r2SCAN gives Sn3ZrS5Se3 (R3m, rhombohedral) a ΔEf of -0.73 eV atom⁻¹. PET-OMat-S (machine-learned potential) gives ordered Ta1.5Nb0.5W (P4/mmm, tetragonal) a ΔEf of -0.06 eV atom⁻¹.